crystal; symmetry; functional; remark; energy of mixing from Sc5Sb4Se and Sc5As4Se in the I4/m structure [meV/atom]
Sc10Sb3As5Se2; Pm; LDA; doubtful: it includes the strain energy of another functional's geometry; 26.33